DFT results

formula & space group & case & method & result \\
\hline
BaPdSnSi$_2$ & I4mm & - & GGA-PBEsol & lowest optical phonon at the zone centre (negative if imaginary) 85.14 cm⁻¹ \\
Al$_3$P$_2$As & P$\bar{4}$m2 & pressurized to 4 GPa & GGA-PBEsol & lowest optical phonon at the zone centre (negative if imaginary) 70.68 cm⁻¹; mean lattice thermal conductivity at 300 K 31.90 W/(m K); lattice thermal conductivity across the c axis at 300 K 37.21 W/(m K); lattice thermal conductivity along the c axis at 300 K 21.29 W/(m K); mean lattice thermal conductivity at 300 K with a single isotope of each element 31.90 W/(m K) \\